Compound & System & Theory & Remark & Result \\
\hline
the gas-phase reaction Zn(C2H5)Cl → Zn(C2H5) + Cl & - & RPBE//PBE0-D3(BJ) & not checked against measurements & reaction enthalpy at 298 K 415.5 kJ/mol \\
the gas-phase ligand exchange In(CH3)3 + Zn(C2H5)2 → In(C2H5)(CH3)2 + Zn(C2H5)(CH3) & - & PBE0-D3(BJ)//ωB97X-D3(BJ) & not checked against measurements & reaction enthalpy at 298 K -4.7 kJ/mol \\
gas-phase reaction NbBr5 + H2O → NbBr4(OH) + HBr & - & ωB97M-V//PBE0-D3(BJ) & not checked against measurements & reaction enthalpy at 298 K -4.2 kJ/mol; Gibbs energy of reaction at 298 K and 1 bar -8 kJ/mol; Gibbs energy of reaction at 500 K and 1 bar -12 kJ/mol; Gibbs energy of reaction at 700 K and 1 bar -16 kJ/mol \\
gas-phase ligand exchange SiH3N(CH3)2 + AlH(CH3)2 → SiH4 + Al(N(CH3)2)(CH3)2 & - & CCSD(T)//ωB97X-D3(BJ) & not checked against measurements & reaction enthalpy at 298 K -55.1 kJ/mol \\
gas-phase reaction CH3CH2OH → CH3CHOH + H & - & CCSD(T)//PBE0-D3(BJ) & not checked against measurements & reaction enthalpy at 298 K 396.3 kJ/mol \\
the gas-phase reaction Al(C2H5)2Br → Al(C2H5) + CH3CH2Br & - & r2SCAN+rVV10//PBE0-D3(BJ) & not checked against measurements & reaction enthalpy at 298 K 336.9 kJ/mol \\
gas-phase reaction Rh(acac)(cod) → Rh(cyclo[CH2CH2CHCHCH2CHCHCH])(acac) + H & acac: acetylacetonate, cod: 1,5-cyclooctadiene & ωB97M(2)//PBE0-D3(BJ) & not checked against measurements & reaction enthalpy at 298 K 373.0 kJ/mol \\
gas-phase reaction Al(C2H5)2F → Al(C2H5)F + C2H5 & - & ωB97M-V//PBE0-D3(BJ) & not checked against measurements & reaction enthalpy at 298 K 327.8 kJ/mol \\